Computed values

compound  symmetry  case  method  remark  result
beryllium gallium tin arsenide BeGa₂SnAs₄  I4̄  carriers: electrons  a model fitted to full electron-phonon transport (PBEsol, on bands fitted to HSE06's, with spin-orbit coupling)  not converged  n-type PF_max 38 μW/(cm K²)
PbSrTl₂Si₂Te₆  P3̄1c  temperature: 600, bands: hse06, carriers: electrons, doping: 19  r²SCAN's bands fitted to HSE06's (with spin-orbit coupling)  -  electronic band gap used (HSE06 hybrid functional, spin-orbit effects included) 1.14 eV
perovskite VScO₃  -  -  DFT-HSE06  -  net magnetic moment μ 0.00 μB/atom
Fe₂V₃SiN  Fd3̄m  -  DFT-r2SCAN  -  maximum magnetic moment on an individual atom 2.08 μ_B; volume magnetization μ_0M 0.00 T; unsigned degree of spin polarisation at E_F 0.00 %; ferromagnetic stabilization energy relative to the lowest competing magnetic order -72 meV per magnetic atom
Sn₃AgPt₂Th₂Tm  P3m1  carriers: holes  a thermal average over PBEsol's bands (fitted to HSE06's)  -  HSE06 hole conductivity mass m*_cond 0.436 m_0
lead molybdenum oxide Pb₂MoO₄  P2₁/c  -  r²SCAN+U  -  volume per atom 15.7 Å3/atom
ScC (scandium monocarbide)  C2/c  -  DFT-PBEsol  -  bulk modulus B_0 145 GPa
Rb2Ni2Cr3O12  P213  temperature: 300  Boltzmann equation in r²SCAN+U  -  mean fractional phonon linewidth ⟨Γ/ω⟩ at T = 300 K from r²SCAN+U 7.6 %; fraction of the lattice thermal conductivity from wave-like tunneling at 300 K in r2SCAN with a Hubbard U correction 67 %
ErOCl  R-3m  -  r²SCAN+rVV10  4f moments left out  net magnetic moment μ 0.00 μB/atom
silver copper oxide Ag₅CuO₈  P1̄  -  r²SCAN+U  -  bulk modulus B_0 85 GPa
samarium magnesium aluminum sulfide Sm₃MgAlS₇  P6₃  -  DFT-HSE06  4f levels left out  calculated energy band gap 3.46 eV
wolframite-type gallium tantalate  -  -  DFT-r2SCAN  -  rigidity modulus 95 GPa; Young's modulus 250 GPa
VP₄ (vanadium tetraphosphide)  C2/c  -  DFT-r2SCAN  -  formation energy from the elements -0.45 eV per atom
strontium bismuth telluride Sr₄Bi₂Te  I4̄2d  (001) face  r²SCAN+rVV10  may be polar  surface formation energy 0.71 J/m2
Ti₈Fe₄GdCa₂NaO₂₄  Pmm2  -  a learned potential, harmonic, on a structure that the potential relaxed and DFT didn't  -  lowest Γ-point optical phonon frequency from a machine-learned potential (negative if imaginary) 53 cm-1; ω_max(Γ) (MLIP, no LO-TO splitting) 804 cm-1; minimum phonon frequency over cell-doubling q-points with a machine-learned interatomic potential (negative values denote imaginary frequencies) 45 cm-1; MLIP minimum phonon frequency ω_min (negative if imaginary, otherwise 0) 0 cm-1; highest phonon frequency from a machine-learned interatomic potential 819 cm-1; mean phonon frequency ⟨ω⟩ (MLIP) 355 cm-1
chalcopyrite zinc tin arsenide  I4̄2d  (001) face  DFT-r2SCAN  -  surface formation energy 0.74 J/m2
PbPTe₃  R3̄  -  HSE06+D3  -  net magnetic moment μ 0.00 μB/atom
BiDyNdO₄Br  P4mm  -  DFT-HSE06  4f levels left out  calculated energy band gap 3.09 eV
Ti₃ZnBi₂Sr₂O₁₂  C2  (101) face  DFT-r2SCAN  -  surface formation energy 0.99 J/m2
ZnAg₂GeTe₄  I4̄  temperature: 300  DFT-r2SCAN  -  c-axis lattice thermal conductivity at 300 K from the Boltzmann transport equation with r2SCAN 1.47 W/m-K
sodium gold hafnium oxide NaAu₃Hf₂O₆  C2/m  -  DFT-r2SCAN  -  rigidity modulus 37 GPa; Young's modulus 99 GPa
barium aluminum oxide Ba₃Al₄O₉  P3̄1c  -  DFT-PBEsol  -  formation energy from the elements -2.91 eV per atom
molybdenum rhenium boride MoRe₂B₆  Cmcm  (100) face  DFT-r2SCAN  -  surface formation energy 3.62 J/m2
Li2Ag4Te3  P21/c  -  Meep, on r²SCAN+D4 with the gap of HSE06  -  extinction ratio of the wire grid at 248 nm 30.5 dB; WGP transmittance at 248 nm 45 %
calcium technetium germanide CaTc₂Ge₂  I4/mmm  -  DFT-r2SCAN  -  formation energy from the elements -0.34 eV per atom
magnesium indium tin phosphide MgIn₂SnP₄  I4̄2m  -  r²SCAN+rVV10  -  rigidity modulus 31 GPa; Young's modulus 81 GPa
Ga₅Mg₅SrBa₄Na₅Se₂₀  P1  -  DFT-r2SCAN  -  formation energy from the elements -1.45 eV per atom
Li₂SiS₃  Cmc2₁  -  r²SCAN+rVV10  -  net magnetic moment μ 0.00 μB/atom
Ga₂CaTe₂S₂  R3̄m  (0001) face  r²SCAN+rVV10  -  surface formation energy 0.12 J/m2
AsTe₃  R3̄m  -  r²SCAN+rVV10  -  volume per atom 28.4 Å3/atom
SiB4O8  Pba2  -  DFT-r2SCAN  -  formation energy from the elements -2.60 eV per atom
NaCaLuZn3O6  P212121  -  DFT-r2SCAN  -  formation energy from the elements -2.30 eV per atom